Formula  Space group  System  Functional  Remark  Result
electron-impact ion-pair formation from gas-phase Sc(SiH3)Cl2 yielding ScCl2⁺ and SiH3⁻  -  -  r²SCAN-D4//ωB97X-D3(BJ)  not checked against measurements  thermochemical threshold energy at 0 K 7.98 eV
NiSi (nickel monosilicide)  Pnma  vacancy-mediated gallium diffusion, at a Si lattice site with a paired Si vacancy, cell axes ordered b < a < c  PBEsol on r²SCAN geometries  not checked against measurements; an upper bound; activation energies built on it missed their lab check  migration barrier (along [010]) 1.60 eV; upper bound on the migration barrier (in all three dimensions) 1.65 eV; top of the highest hop in which the guest moves (above the lowest guest-vacancy pair) 0.59 eV